Calculated properties

crystal, space group, system, functional, result
cadmium zinc sulfide Cd3ZnS4, "P-42m, #111", under -0.5% of biaxial strain in the (001) plane, GGA-PBEsol, unit cell dimension a 5.676 Å; c-axis lattice parameter 5.745 Å
ε-indium(II) selenide, -, "Pb atom occupying an In lattice site (Pb_In) (site 2 of 2), 1 in 16", PBE+D3(BJ), unit cell dimension a 4.064 Å; c-axis lattice parameter 16.59 Å; average distance from the impurity site to the 4 nearest atoms 2.865 Å; ΔV_atom/V_atom 1.157 %